{"formula": "ordered Zr₀.₅Ti₀.₅Pd₃", "sg": "P6₃/mmc", "xc": "DFT-r2SCAN", "mass per unit volume [g/cm^3]": 10.49, "average nearest-neighbour interatomic distance [angstrom]": 2.790, "length of lattice vector a [angstrom]": 5.581, "lattice parameter c [angstrom]": 9.124, "mean separation ⟨d⟩ between titanium and its 12 closest neighbors [angstrom]": 2.791, "mean separation ⟨d⟩ between zirconium and its 12 closest neighbors [angstrom]": 2.792}
{"formula": "Zr₄Sn₄Fe₂CoNi", "sg": "P4", "xc": "DFT-PBEsol", "mass per unit volume [g/cm^3]": 8.519, "average nearest-neighbour interatomic distance [angstrom]": 2.563, "length of lattice vector a [angstrom]": 6.531, "lattice parameter c [angstrom]": 4.885, "avg. NN distance (Co) [angstrom]": 2.247, "avg. NN distance (Ni) [angstrom]": 2.292}
{"formula": "Al4SbTe3", "sg": "I4/mmm", "xc": "DFT-r2SCAN", "mass per unit volume [g/cm^3]": 5.192, "average nearest-neighbour interatomic distance [angstrom]": 2.880, "length of lattice vector a [angstrom]": 5.811, "lattice parameter c [angstrom]": 11.60, "mean separation ⟨d⟩ between aluminum and its 6 closest neighbors [angstrom]": 2.904}
{"formula": "Cd₄LaGd₃Pd₈", "sg": "Pm3̄m", "xc": "DFT-PBEsol", "mass per unit volume [g/cm^3]": 10.30, "average nearest-neighbour interatomic distance [angstrom]": 2.896, "length of lattice vector a [angstrom]": 6.754, "mean separation ⟨d⟩ between lanthanum and its 14 closest neighbors [angstrom]": 3.152, "mean separation ⟨d⟩ between gadolinium and its 14 closest neighbors [angstrom]": 3.108}
{"formula": "Ti₃VIn₂", "sg": "Amm2", "xc": "DFT-r2SCAN", "remark": "doubtful", "mass per unit volume [g/cm^3]": 6.481, "average nearest-neighbour interatomic distance [angstrom]": 2.782, "length of lattice vector a [angstrom]": 4.667, "lattice parameter b [angstrom]": 4.770, "lattice parameter c [angstrom]": 9.764, "mean separation ⟨d⟩ between vanadium and its 4 closest neighbors [angstrom]": 2.732}
{"formula": "InGa4Sb5", "sg": "Imm2", "xc": "DFT-r2SCAN", "mass per unit volume [g/cm^3]": 5.539, "average nearest-neighbour interatomic distance [angstrom]": 2.672, "length of lattice vector a [angstrom]": 4.397, "lattice parameter b [angstrom]": 21.99, "lattice parameter c [angstrom]": 6.215, "mean separation ⟨d⟩ between gallium and its 4 closest neighbors [angstrom]": 2.666}
{"formula": "YLu2Sc3Pd6", "sg": "Immm", "xc": "DFT-PBEsol", "mass per unit volume [g/cm^3]": 8.971, "average nearest-neighbour interatomic distance [angstrom]": 2.865, "length of lattice vector a [angstrom]": 4.733, "lattice parameter b [angstrom]": 6.676, "lattice parameter c [angstrom]": 14.20, "mean separation ⟨d⟩ between yttrium and its 8 closest neighbors [angstrom]": 2.926}
{"formula": "Lu₂SiGeO₇", "sg": "Cm", "xc": "DFT-r2SCAN", "mass per unit volume [g/cm^3]": 6.467, "average nearest-neighbour interatomic distance [angstrom]": 1.772, "length of lattice vector a [angstrom]": 6.828, "lattice parameter b [angstrom]": 8.931, "lattice parameter c [angstrom]": 4.847, "lattice angle β of the conventional cell [degrees]": 102.1}